## NbB2 in P6/mmm, interstitial Cu
RPBE on r²SCAN geometries results
remark: not checked against measurements; it pushes an atom of B off its site
solution energy of Cu relative to bulk Cu: 6.04 eV

## amorphous SiO2 with one OH group to six Si (modelled as Si36O75H6), one CO molecule, at one cell's lowest site, centred 3 Å from the nearest atom of the undisturbed glass, closest contact O to O 3.06 Å
r²SCAN+rVV10 results
remark: not checked against measurements; the glass is a bond-switching model
solution energy (relative to the free gas, negative if bound): -0.29 eV
change in zero-point energy on dissolution: 0.03 eV

## interstitial Cu atom in a-SiOₓ (x = 1.75), charge state +1, EF at midgap, averaged over the lowest-energy site of each cell
HSE06 on r²SCAN geometries results
remark: not checked against measurements; the glass is a bond-switching model
E_sol (ref. free Cu atom): -0.76 eV

## hydrogenated amorphous silicon, with 10% H (modelled as H12Si108), one H2 molecule, at one cell's lowest site, centred 2.89 Å from the nearest atom of the undisturbed glass, closest contact H to Si 2.66 Å
PBE0-D3(BJ) on r²SCAN+rVV10 geometries results
remark: not checked against measurements; a learned potential made the glass
solution energy (relative to the free gas, negative if bound): -0.09 eV

## amorphous SiC:H dielectric whose H atomic fraction is 42% (represented by Si40C44H60), one He atom, site of lowest insertion energy in one supercell, nearest atom of the unperturbed glass 2.37 Å from its center, tightest contact He–H 2.40 Å
r²SCAN+rVV10 results
remark: not checked against measurements; the glass is a bond-switching model
solution energy (relative to the free gas, negative if bound): -0.02 eV
change in zero-point energy on dissolution: 0.02 eV

## extra Al atom in porous organosilicate glass (SiCOH) with two methyl groups to three Si, charge state +1, EF at midgap, averaged over the lowest-energy site of each cell
HSE06 on r²SCAN geometries results
remark: not checked against measurements; the glass is a bond-switching model
E_sol (ref. free Al atom): -2.91 eV

## phosphorus-doped oxide (PSG) with 1 P per 8 Si (Si32P4O74 cell), one NO molecule, site of lowest insertion energy in one supercell, nearest atom of the unperturbed glass 2.77 Å from its center, tightest contact N–O 2.64 Å
r²SCAN+rVV10 results
remark: not checked against measurements; the glass is a bond-switching model; the search can miss sites where the gas takes an electron or reacts
solution energy (relative to the free gas, negative if bound): -0.33 eV
change in zero-point energy on dissolution: 0.03 eV

## porous organosilicate glass (SiCOH) with a CH3:Si ratio of 2:3 (Si27C18O45H54 model), one N2 molecule, site of lowest insertion energy in one supercell, nearest atom of the unperturbed glass 3.05 Å from its center, tightest contact N–H 2.83 Å
r²SCAN+rVV10 results
remark: not checked against measurements; the glass is a bond-switching model
solution energy (relative to the free gas, negative if bound): -0.18 eV
change in zero-point energy on dissolution: 0.02 eV